Computed values

Task: estimate the HSE06 result for Y2MnSbO7 [Imma].
Answer: theoretical Eg^dir 2.22 eV

Q: What does r²SCAN give for a (010) slab of monoclinic Hf3Pd3Al2 [C2/m]?
A: The surface energy σ is 1.79 J/m^2.

Q: What does r²SCAN give for Zr3In2N [P4132] (elements: metals)?
A: The ΔE for the lowest-energy site swap of two unlike atoms is 2.50 eV.

Q: What does r²SCAN give for monoclinic BaCuSiTe3 [Pc]?
A: The D_calc is 5.28 g/cm^3, the decomposition energy ΔEd (compound minus competing phases) is 8 meV per atom and the E_coh is 3.70 eV atom⁻¹.
As measured, BaCuSiTe3 (monoclinic) has a density of 5.444 g/cm³ (from X-ray cell).

Task: estimate the HSE06 result for warwickite-type MgGaO(BO3).
Answer: theoretical Eg^dir 5.31 eV

Q: What does HSE06 give for trigonal TlGa32Al15O72 [P3]?
A: The bandgap calculated with spin–orbit coupling (SOC) is 4.88 eV.

Q: What does r²SCAN give for the (221) surface of ThFe3Al2 [Cmmm]?
A: The surface energy σ is 1.75 J/m^2.

Task: estimate the r²SCAN result for a (100) slab of cubic Zr6Ru7Al16 [Fm-3m].
Answer: surface energy σ 2.04 J/m^2

Q: What does r2SCAN+rVV10 give for N in an interstitial position in tetragonal Hg2Cd2ZnTe5 [I-4m2]?
A: The binding energy of a single interstitial N atom is -3.15 eV, the ΔV on adding one N atom is 4.4 Å³ and the N-induced change in net cell magnetic moment (one atom added) is 1 μB.

Q: What does r2SCAN+D4 give for tetragonal PrRhI [P4/nmm] (remark: 4f moments left out)?
A: The magnetization M is 0.00 μB/atom.

Task: estimate the the study of adsorption in HSE06 (starting from r2SCAN's structures) result for a (100) slab of cubic ScN.
Answer: oxygen adsorption energy calculated with the HSE06 hybrid functional 1.296 eV

Task: estimate the RPBE result for a (20-1) slab of monoclinic Nd3CuGe3 [C2/m].
Answer: E_ads(C) from RPBE 3.19 eV

Q: What does HSE06 give for trigonal Cs24LaPr7Sb16O48 [P-3m1] (remark: 4f levels left out)?
A: The theoretical band-gap energy is 3.96 eV.

Q: What does r²SCAN give for a (11-20) slab of hexagonal BaSrCaIn6O12 [P-6]?
A: The surface energy σ is 1.08 J/m^2.

Q: What does r²SCAN give for a (100) slab of tetragonal Ti2SnO6 [P42/mnm] (on: anion)?
A: The energy of adsorption Ead of H bound to an anion is -0.20 eV.

Q: What does r²SCAN give for a (101) slab of tetragonal CaNi2SiP [P4/nmm] (spin-paired calculation)?
A: The surface energy σ is 1.40 J/m^2.

Q: What does r²SCAN give for cubic NiPt(CN)6 [Fm-3m]?
A: The bulk modulus B0 is 63 GPa.

Task: estimate the r²SCAN result for tetragonal Ho2Ni2In [P4/mbm].
Answer: volume 19.3 Å³/atom

Q: What does r²SCAN give for a (100) slab of orthorhombic Ta6Mo5Ni [Immm] (spin-paired calculation)?
A: The surface energy σ is 2.83 J/m^2.

Q: What does r2SCAN+rVV10 give for MgCrN2 [R-3m]?
A: The D_calc is 4.75 g/cm^3, the decomposition energy ΔEd (compound minus competing phases) is 13 meV per atom, the E_coh is 4.70 eV atom⁻¹ and the total DOS at the Fermi energy is 0.25 per eV per atom.

Task: estimate the HSE06 result for tetragonal TiSn2O4 [P42/mbc].
Answer: formation enthalpy -2.06 eV atom⁻¹

Q: What does r2SCAN+rVV10 give for orthorhombic CsPbIBr2 [Pnma]?
A: The shear modulus μ is 7 GPa and the Young's modulus (Y) is 19 GPa.

Q: What does r2SCAN+rVV10 give for orthorhombic Na2PtSb2 [Cmmm]?
A: The D_calc is 6.10 g/cm^3, the E_coh is 3.16 eV atom⁻¹ and the total DOS at the Fermi energy is 0.286 per eV per atom.

Task: estimate the r²SCAN result for L21 Pd2TiSn.
Answer: formation enthalpy -0.61 eV atom⁻¹